{"compound": "1T-VTe2", "space_group": "P-3m1", "system": "alternating spin-up and spin-down (0001) planes", "method": "HSE06+D3(BJ)", "calculated band gap [eV]": 0.00}
{"compound": "TiNi3 intermetallic", "space_group": "P6_3/mmc", "method": "DFT (PBEsol)", "calculated band gap [eV]": 0.00}
{"compound": "Co2B (cobalt boride)", "space_group": "I4/mcm", "system": "under biaxial strain of +1.2% in the (001) plane", "method": "PBEsol+DMFT", "calculated band gap [eV]": 0.00, "experiment": "unstrained Co2B (I4/mcm): band gap 0 eV (a metal, no gap)"}
{"compound": "RuCu4Ag4", "space_group": "I4/mmm", "method": "hybrid DFT (HSE06)", "calculated band gap [eV]": 0.00}
{"compound": "ordered Sn0.1Si0.4Ge0.5", "space_group": "Imm2", "system": "shear strain of +4.5% between the [100] and [001] directions", "method": "DFT (PBEsol)", "remark": "doubtful: the gap is so narrow that the bands may be crossed or inverted", "calculated band gap [eV]": 0.05}
{"compound": "Ca3PbSn2O9", "space_group": "P-3m1", "method": "DFT (PBEsol)", "calculated band gap [eV]": 0.43}
{"compound": "MgLi2SiS4", "space_group": "Aem2", "method": "DFT (LDA)", "calculated band gap [eV]": 0.00}
{"compound": "Zn2AlNO2", "space_group": "Cmc2_1", "method": "PBEsol+D3(BJ)", "calculated band gap [eV]": 1.95}
{"compound": "Na2TiF6 (sodium titanium fluoride)", "space_group": "P-31m", "method": "DD-r2SCANH", "calculated band gap [eV]": 10.67}
{"compound": "CsRbCa2P2 (cesium rubidium calcium phosphide)", "space_group": "P4mm", "method": "DFT (LDA)", "calculated band gap [eV]": 1.27}
{"compound": "Ba3SrTaNbO9", "space_group": "P3m1", "system": "under biaxial strain of +3% in the (0001) plane", "method": "hybrid DFT (HSE06)", "calculated band gap [eV]": 4.42}
{"compound": "Nb4InGaC2 (niobium indium gallium carbide)", "space_group": "P-6m2", "method": "revTPSS", "calculated band gap [eV]": 0.00}
{"compound": "ordered Hg0.25Zn0.75S", "space_group": "Amm2", "system": "Imm2 ordered phase", "method": "revM11", "calculated band gap [eV]": 6.82}
{"compound": "In2AlGaS4 (indium aluminum gallium sulfide)", "space_group": "P1", "method": "hybrid DFT (HSE06)", "calculated band gap [eV]": 1.15}
{"compound": "RuCo4Ni5", "space_group": "P3m1", "method": "DFT (PBEsol)", "calculated band gap [eV]": 0.00}
{"compound": "Ta2Nb2Cr6CoNi", "space_group": "P2/m", "method": "HSEsol", "calculated band gap [eV]": 0.00}
{"compound": "C14H8N2Se3", "space_group": "Pca21", "system": "at 2 GPa", "method": "rVV10", "calculated band gap [eV]": 1.13}
{"compound": "RbTlAg2Te2 (rubidium thallium silver telluride)", "space_group": "P-3m1", "system": "P-3m1 atomic arrangement with 62% mixed pairs", "method": "DFT (r2SCAN)", "calculated band gap [eV]": 0.85}
{"compound": "C2H8FN4O4P", "space_group": "Cc", "system": "-1.5% uniaxial deformation along [001], cell otherwise fixed", "method": "SOGGA", "calculated band gap [eV]": 5.02}
{"compound": "Sr5LaN4 (strontium lanthanum nitride)", "space_group": "C2/m", "system": "(100) in-plane biaxial strain of +1%, no out-of-plane cell relaxation", "method": "DFT (r2SCAN)", "calculated band gap [eV]": 0.00}
{"compound": "TiNbMn4 intermetallic", "space_group": "P-3m1", "method": "hybrid DFT (HSE06)", "calculated band gap [eV]": 0.00}
{"compound": "Ag2AlGaTe4 (silver aluminum gallium telluride)", "space_group": "Pc", "method": "DFT (PBEsol)", "calculated band gap [eV]": 0.56}
{"compound": "C18H8B2N4O4", "space_group": "P-1", "system": "under 2 GPa pressure", "method": "HSE06+D3(BJ)", "calculated band gap [eV]": 1.03}
{"compound": "Pd3InSn2 intermetallic", "space_group": "P-6m2", "system": "under 3 GPa pressure", "method": "DFT (r2SCAN)", "calculated band gap [eV]": 0.00}
{"compound": "IrCr2SbO8", "space_group": "Cmmm", "method": "MGGAC", "remark": "doubtful", "calculated band gap [eV]": 0.00}
{"compound": "MnFe8Ni3", "space_group": "Pmmm", "method": "hybrid DFT (HSE06)", "calculated band gap [eV]": 0.00}
{"compound": "TaVNi6 intermetallic", "space_group": "Pmm2", "system": "under biaxial strain of +2.4% in the (010) plane", "method": "SOGGA", "calculated band gap [eV]": 0.00}
{"compound": "B2 YbZn", "space_group": "Pm-3m", "method": "DFT (LDA)", "calculated band gap [eV]": 0.00}
{"compound": "Ag2Al intermetallic", "space_group": "Pnma", "method": "DFT (r2SCAN)", "calculated band gap [eV]": 0.00}
{"compound": "Rh2NiAl4 intermetallic", "space_group": "R-3m", "system": "under biaxial strain of -3% in the (0001) plane", "method": "hybrid DFT (HSE06)", "calculated band gap [eV]": 0.00}
{"compound": "PdAg2Se (palladium silver selenide)", "space_group": "Cmcm", "system": "lattice fixed to that of PdAg2S", "method": "hybrid DFT (HSE06)", "calculated band gap [eV]": 0.00}
{"compound": "ReTiS4 (rhenium titanium sulfide)", "space_group": "R3m", "method": "PBEsol+DMFT", "calculated band gap [eV]": 0.00}